Compound; Space group; Case; Functional; Result
cesium indium bromide CsIn3Br4; Cmmm, no. 65; using the TlIn3Br4 cell parameters; DFT-PBEsol; lowest Γ-point phonon frequency excluding acoustic modes (imaginary reported as negative) -45.25 cm-1
Sn2HfTe6; C2/m; -; DFT-HSE06; calculated energy band gap 0.00 eV
CdAt2; R-3m, no. 166; -; HSE06+D3; lowest Γ-point phonon frequency excluding acoustic modes (imaginary reported as negative) 35.92 cm-1
V2Ni; Fmmm; -; DFT-PBEsol; "DOS near E_F (about ±0.2 eV) 0.987 states/eV per atom; avg. Fermi velocity v_F 3.399 10⁵ m/s; arithmetic mean of the Voigt and Reuss shear moduli 74.61 GPa; polycrystalline Young's modulus (Hill) 200.7 GPa; Poisson's ratio ν_H in the Hill approximation 0.345; v_L (polycrystal) 6.506 km s⁻¹"